Computed values

formula  symmetry  functional  remark  ZrNiBi–ZrCoBi mixing energy (F-43m endmembers as reference) [meV/atom]
Zr2CoNiBi2  P-4m2  r2SCAN+rVV10  doubtful  -0.880